{"formula": "isolated slab with 2 metal-atom layers built from bulk ferroelectric Pca21 ZrO2 in the (111) orientation", "case": "c as the polar axis, uptake of 4 H2O per surface plus transfer of 1 H⁺ from the positive to the negative surface, cell area 46 Å²", "xc": "one-shot HSE06 on r²SCAN+rVV10 orbitals and geometries", "remark": "not checked against measurements; some molecules are loosely bound and turn easily; sensitive to the arrangement of H; the k-mesh can miss a band edge", "electron affinity from the bulk CBM at the positive polar surface [eV]": 1.33, "bulk-referenced electron affinity (negative polarization face) [eV]": 0.68}
{"formula": "freestanding HfO2 membrane with (110) faces and 3 cation layers, derived from the monoclinic P21/c polymorph", "case": "nothing adsorbed on either face", "xc": "one-shot HSE06 on r²SCAN+rVV10 orbitals and geometries", "remark": "not checked against measurements; it may have no barrier to the lower form; only metastable; the k-mesh can miss a band edge", "electron affinity from the bulk band edge for the surface with the higher vacuum level [eV]": 1.11, "electron affinity (EA) based on the bulk conduction band edge, on the side where the vacuum level is lower [eV]": 1.00}
{"formula": "freestanding Hf0.5Zr0.5O2 membrane with (-101) faces and 8 cation layers, derived from the monoclinic P21/c polymorph", "case": "alternating Hf/Zr layers, 1 × (3 O → 2 N) substitution per face per 35 Å² cell", "xc": "HSE06 on r²SCAN+rVV10 geometries", "remark": "not checked against measurements; the k-mesh can miss a band edge", "mean electron affinity χ of the two faces, referenced to the bulk conduction band minimum [eV]": 2.31}